DFT results

| formula | symmetry | functional | result | measured |
|---|---|---|---|---|
| TlNb$_{3}$O$_{6}$ | R$\bar{3}$ | r²SCAN+rVV10 | calculated density 6.08 g/cc; ΔE vs. competing phases 174 meV atom⁻¹; cohesive energy (E$_{coh}$) 6.36 eV atom⁻¹ | - |
| Hf$_{2}$N$_{2}$Po | P$\bar{4}$m2 | DFT (r2SCAN) | calculated density 9.90 g/cc; cohesive energy (E$_{coh}$) 6.37 eV atom⁻¹ | - |
| Lu$_{6}$Pt$_{14}$Cu$_{7}$Be | P$\bar{1}$ | DFT (r2SCAN) | calculated density 16.12 g/cc; ΔE vs. competing phases 47 meV atom⁻¹; cohesive energy (E$_{coh}$) 5.72 eV atom⁻¹; total DOS at the Fermi energy 0.13 per eV per atom | - |
| LiB$_{4}$N$_{4}$ | C2/m | r²SCAN+rVV10 | calculated density 2.15 g/cc; ΔE vs. competing phases 46 meV atom⁻¹; cohesive energy (E$_{coh}$) 6.34 eV atom⁻¹ | - |
| AgV$_{2}$O$_{6}$ | P$\bar{1}$ | r²SCAN+U+rVV10 | calculated density 3.85 g/cc; ΔE vs. competing phases 70 meV atom⁻¹ | - |
| Ag$_{16}$Cd$_{7}$Mn$_{2}$Sn$_{7}$Te$_{24}$S$_{6}$I$_{2}$ | Cm | r²SCAN+rVV10 | calculated density 5.79 g/cc; ΔE vs. competing phases 67 meV atom⁻¹; cohesive energy (E$_{coh}$) 2.97 eV atom⁻¹ | - |
| NaTi$_{9}$Ta$_{4}$NS$_{25}$ | P1 | DFT (r2SCAN) | calculated density 3.77 g/cc; ΔE vs. competing phases 19 meV atom⁻¹; cohesive energy (E$_{coh}$) 5.26 eV atom⁻¹; total DOS at the Fermi energy 0.38 per eV per atom | - |
| CsTbMgTe$_{3}$ | Cmcm | r²SCAN+rVV10 | calculated density 5.19 g/cc; ΔE vs. competing phases -10 meV atom⁻¹ | - |
| GdMg$_{3}$N$_{3}$ | P6$_{3}$/mmc | DFT (r2SCAN) | calculated density 4.83 g/cc; ΔE vs. competing phases 51 meV atom⁻¹; cohesive energy (E$_{coh}$) 4.48 eV atom⁻¹ | - |
| Tl$_{4}$V$_{2}$O$_{7}$ | P$\bar{3}$m1 | DFT (r2SCAN) | calculated density 7.21 g/cc; ΔE vs. competing phases -16 meV atom⁻¹; cohesive energy (E$_{coh}$) 4.76 eV atom⁻¹ | Tl4V2O7 (phase not stated): density = 8.21 g/cm³ (292 K) |
| PbO | R-3 | SCAN | calculated density 7.87 g/cc | PbO (phase not stated): density = 9.5 g/cm³ (293 K) |
| Mn3Co4Al | I4/mmm | DFT (r2SCAN) | calculated density 7.79 g/cc; ΔE vs. competing phases 45 meV atom⁻¹; cohesive energy (E$_{coh}$) 4.25 eV atom⁻¹; total DOS at the Fermi energy 0.52 per eV per atom | - |